[rev-vdW-DF2] rhombohedral La2TeI2 (R-3m, #166): volume = 38 Å³/atom